DFT results

formula; functional; theoretical maximum solar cell efficiency for a film 100 nm thick [%]
delafossite CuFeO₂; an independent-particle absorption spectrum (r²SCAN+U); 20.8